{"compound": "GeZrO3", "space_group": "Pm-3m, cubic", "method": "SevenNet-0 (machine-learned potential)", "remark": "without LO-TO splitting", "ω_max(Γ) [1/cm]": 614}
{"compound": "Mg6Se5Te", "space_group": "R3, rhombohedral", "method": "PET-OMAD-S (machine-learned potential)", "remark": "without LO-TO splitting", "ω_max(Γ) [1/cm]": 294}
{"compound": "InBNP", "space_group": "R3m, rhombohedral", "method": "SevenNet-l3i5+D3(BJ) (machine-learned potential)", "remark": "without LO-TO splitting", "ω_max(Γ) [1/cm]": 1009}
{"compound": "HfTi2CN2", "space_group": "P-3m1, trigonal", "method": "PET-OMat-S (machine-learned potential)", "remark": "without LO-TO splitting", "ω_max(Γ) [1/cm]": 624}